We ran BEEF-vdW against the same mixture relaxed again on Heusler Au2HfIn (compare: mixture) and found that its E(compound) − E(competing-phase mixture) in BEEF-vdW is 31 meV atom⁻¹.
When W7Re2B4C7 in #187 (compare: mixture) is calculated with BEEF-vdW against the same mixture relaxed again, the E(compound) − E(competing-phase mixture) in BEEF-vdW is 43 meV atom⁻¹.
When Ta3Ni2Si in #227 (compare: mixture) is calculated with BEEF-vdW against the same mixture relaxed again, the E(compound) − E(competing-phase mixture) in BEEF-vdW is 78 meV atom⁻¹.
When LaAl4 in #139 (compare: mixture) is calculated with BEEF-vdW against the same mixture relaxed again, the E(compound) − E(competing-phase mixture) in BEEF-vdW is 13 meV atom⁻¹.
We ran BEEF-vdW against the same mixture relaxed again on Au2Ti4N3 in #164 (compare: mixture) and found that its E(compound) − E(competing-phase mixture) in BEEF-vdW is 7 meV atom⁻¹.
When Zr26N27 in #225 (compare: mixture) is calculated with BEEF-vdW against the same mixture relaxed again, the E(compound) − E(competing-phase mixture) in BEEF-vdW is 2 meV atom⁻¹.
We ran BEEF-vdW against the same mixture relaxed again on CsTa2WTeSe3S2 in #25 (compare: mixture) and found that its E(compound) − E(competing-phase mixture) in BEEF-vdW is 44 meV atom⁻¹.
When Pt3Cd7 in Imm2 (compare: mixture) is calculated with BEEF-vdW against the same mixture relaxed again, the E(compound) − E(competing-phase mixture) in BEEF-vdW is 40 meV atom⁻¹.
When Zr2NbGe2 in #127 (compare: mixture) is calculated with BEEF-vdW against the same mixture relaxed again, the E(compound) − E(competing-phase mixture) in BEEF-vdW is 15 meV atom⁻¹.
When PrC12Br2 in #12 (compare: mixture) is calculated with BEEF-vdW against the same mixture relaxed again, the E(compound) − E(competing-phase mixture) in BEEF-vdW is 46 meV atom⁻¹.
We ran BEEF-vdW against the same mixture relaxed again on Cs5Ba4Nb4O16 in #65 (compare: mixture) (remark: relaxed again to a b axis 19% longer than its try's) and found that its E(compound) − E(competing-phase mixture) in BEEF-vdW is 82 meV atom⁻¹.
When ZrTaOs2 in Fm-3m (compare: mixture) is calculated with BEEF-vdW against the same mixture relaxed again, the E(compound) − E(competing-phase mixture) in BEEF-vdW is 64 meV atom⁻¹.
We ran BEEF-vdW against the same mixture relaxed again on Cu2NS4 in #12 (compare: mixture) (remark: relaxed again to a volume 9% larger than its try's) and found that its E(compound) − E(competing-phase mixture) in BEEF-vdW is 55 meV atom⁻¹.
When MnPdTe in F-43m (compare: mixture) is calculated with BEEF-vdW against the same mixture relaxed again, the E(compound) − E(competing-phase mixture) in BEEF-vdW is 95 meV atom⁻¹.